Task: estimate the r²SCAN+rVV10 result for Co3Pt in P-6m2.
Answer: net moment 1.46 μB per atom

Q: What does HISS+SOC give for MgHg4SeTe4 in Imm2?
A: The mean electron mass is 0.05 electron masses.